Simulation summary

RbTlBi$_{2}$O$_{4}$ in C2
functional: GGA-PBE
direction-averaged hole mass m$_{h}$ (harmonic mean): 1.606 mₑ

Pb$_{3}$Sn$_{2}$TiO$_{9}$ in Pm
functional: SCAN
direction-averaged hole mass m$_{h}$ (harmonic mean): 0.838 mₑ

WMoS$_{3}$Se in Cm
functional: r²SCAN+rVV10
direction-averaged hole mass m$_{h}$ (harmonic mean): 0.754 mₑ

TaNbV$_{2}$O$_{10}$ in Pm
functional: r²SCAN
direction-averaged hole mass m$_{h}$ (harmonic mean): 2.576 mₑ

t-Se, +1% equibiaxial strain in (0001)
functional: LAK
direction-averaged hole mass m$_{h}$ (harmonic mean): 0.438 mₑ
experiment: unstrained Se (trigonal, P3121): hole mass = 1.4 m_e (density-of-states)

rock-salt AgBr in Fm-3m, +1% biaxial strain in the (111) plane
functional: PW91
remark: doubtful
direction-averaged hole mass m$_{h}$ (harmonic mean): 0.580 mₑ
experiment: unstrained AgBr (Fm-3m): hole mass = 1.71 m_e (single crystal, polaron mass; one of two values from band anisotropy, cyclotron resonance)

Li$_{6}$O$_{2}$ClBr in P4/mmm, -2% equibiaxial strain in (001)
functional: GGA-PBEsol
direction-averaged hole mass m$_{h}$ (harmonic mean): 1.099 mₑ
strain energy per atom: 3.354 meV per atom
mean in-plane stress (negative in compression): -2.357 GPa

Ti$_{2}$SiGeN$_{4}$O$_{2}$ in P1, +1% equibiaxial strain in (001)
functional: r²SCAN+rVV10
direction-averaged hole mass m$_{h}$ (harmonic mean): 1.763 mₑ